HSE run on an O vacancy with added S near the interface of amorphous Al2O3 on amorphous In3GaZn2O8, 0.4 Å into the amorphous Al2O3 from interface 1 (remark: one site in one model; the passivant doesn't stay bonded at the defect; its depth differs with its charge; this method missed its lab check) finished: isotropic S-33 hyperfine coupling constant of the atom with the largest spin density, charge state +5 = 25.7 MHz